Calculated properties

compound, symmetry, method, result
NbTa₂C₃, No. 164, PBE, density of states within about 0.2 eV of the Fermi level 0.321 states/eV per atom
NaAg₂, No. 227, PBEsol, formation energy -0.05 eV/atom
TiNbC₂, No. 141, PBEsol, density of states within about 0.2 eV of the Fermi level 0.286 states/eV per atom; shear modulus (Hill average) 220.8 GPa; Young's modulus (Hill average) 530.8 GPa; elastic constant C11 667.4 GPa; elastic constant C12 111.4 GPa; elastic constant C13 116.1 GPa
LuNi₂Si₂, No. 139, r2SCAN, formation energy -0.85 eV/atom